We ran r²SCAN on the platinum titanium silicide Pt2TiSi (Cmcm) and found that its mean Bader charge on platinum atoms is -1.28 e, its mean Bader charge on titanium atoms is 1.59 e and its mean Bader charge on silicon atoms is 0.97 e.

When La6As2PS3 (C2/m) is calculated with r²SCAN+rVV10, the width of the energy range where the principal components of Re ε differ in sign is 0.00 eV and the mean imaginary dielectric constant ε₂ due to interband transitions at wavelengths of 800 to 2500 nm is 0.95.